Simulation summary

Al6CrTi (P4/mmm, tetragonal), neutral Cr-site vacancy, 32 atoms/cell
functional: PBEsol+DMFT
max. long-lived d moment (PM state): 2.070 μ_B
largest unscreened (instantaneous) d-shell local moment: 2.689 μ_B

CoSb2O6 (cobalt antimonate) (P-31m, trigonal)
functional: PBEsol+DMFT
remark: not the ground state
max. long-lived d moment (PM state): 2.893 μ_B
largest unscreened (instantaneous) d-shell local moment: 2.914 μ_B

Cu2Pd3Sb (P2/m, monoclinic)
functional: PBEsol+DMFT
max. long-lived d moment (PM state): 0.016 μ_B
largest unscreened (instantaneous) d-shell local moment: 0.665 μ_B
m*/m_band: 1.016

(010)-oriented PtNbSi surface (Pnma, orthorhombic), slab thickness = 5.7 Å
functional: PBEsol+DMFT
max. long-lived d moment (PM state): 0.250 μ_B
largest unscreened (instantaneous) d-shell local moment: 1.781 μ_B
m*/m_band: 1.126

(101)-oriented Co2RbSe2 surface (I4/mmm, tetragonal), slab thickness = 3.7 Å
functional: PBEsol+DMFT
max. long-lived d moment (PM state): 1.447 μ_B
largest unscreened (instantaneous) d-shell local moment: 1.768 μ_B

MoNbSi2C4 (P3m1, trigonal), Ta-on-Mo substitution, substituted fraction x = 1/4
functional: PBEsol+DMFT
max. long-lived d moment (PM state): 0.145 μ_B
largest unscreened (instantaneous) d-shell local moment: 1.743 μ_B

Ni12FeMn3 (Cmmm, orthorhombic), neutral antisite Fe on the Mn sublattice (site 2 of 2), 32 atoms/cell
functional: PBEsol+DMFT
max. long-lived d moment (PM state): 3.495 μ_B
largest unscreened (instantaneous) d-shell local moment: 3.662 μ_B

Al8Fe4Lu (I4/mmm, tetragonal)
functional: PBEsol+DMFT
max. long-lived d moment (PM state): 0.975 μ_B
largest unscreened (instantaneous) d-shell local moment: 1.917 μ_B

Mn2SrBaO5 (P4/mmm, tetragonal), neutral native Sr interstitial, 36 atoms/cell
functional: PBEsol+DMFT
remark: not the ground state
max. long-lived d moment (PM state): 4.292 μ_B
largest unscreened (instantaneous) d-shell local moment: 4.375 μ_B

Cu5Ni4Co (C2/m, monoclinic)
functional: PBEsol+DMFT
max. long-lived d moment (PM state): 1.391 μ_B
largest unscreened (instantaneous) d-shell local moment: 1.753 μ_B
m*/m_band: 3.529

PtRu6Ta5 (Immm, orthorhombic)
functional: PBEsol+DMFT
max. long-lived d moment (PM state): 0.082 μ_B
largest unscreened (instantaneous) d-shell local moment: 1.502 μ_B
m*/m_band: 1.074

NiPt3O8 (P-3m1)
functional: PBEsol+DMFT
max. long-lived d moment (PM state): 0.224 μ_B
largest unscreened (instantaneous) d-shell local moment: 1.240 μ_B

WMn3O6 (R-3, rhombohedral)
functional: PBEsol+DMFT
remark: not the ground state
max. long-lived d moment (PM state): 4.836 μ_B
largest unscreened (instantaneous) d-shell local moment: 4.853 μ_B

Pd4Ag5 (I4/mmm), (001) surface, 4.0 Å film
functional: PBEsol+DMFT
max. long-lived d moment (PM state): 0.009 μ_B
largest unscreened (instantaneous) d-shell local moment: 0.523 μ_B
m*/m_band: 1.020

Rh2Co3La (Cmmm, orthorhombic)
functional: PBEsol+DMFT
max. long-lived d moment (PM state): 0.972 μ_B
largest unscreened (instantaneous) d-shell local moment: 1.688 μ_B
m*/m_band: 2.360

(110)-oriented ZnPt4Fe surface (P4/mmm, tetragonal), slab thickness = 7.7 Å
functional: PBEsol+DMFT
max. long-lived d moment (PM state): 2.985 μ_B
largest unscreened (instantaneous) d-shell local moment: 3.120 μ_B